{"compound": "Ni7Ge2Si2", "space_group": "P3m1", "method": "r²SCAN", "V/N [A^3/atom]": 12}
{"compound": "full-Heusler Co₂CrSi", "method": "r²SCAN", "V/N [A^3/atom]": 11}
{"compound": "Hf₂ZrTiO₈", "space_group": "I4̄2m, No. 121", "system": "+1% uniaxial strain along [110]", "method": "PET-OMAD-S (machine-learned potential)", "V/N [A^3/atom]": 11}
{"compound": "Y₂In₃BAs₆", "space_group": "Cm, No. 8", "method": "GGA-PBE", "V/N [A^3/atom]": 27}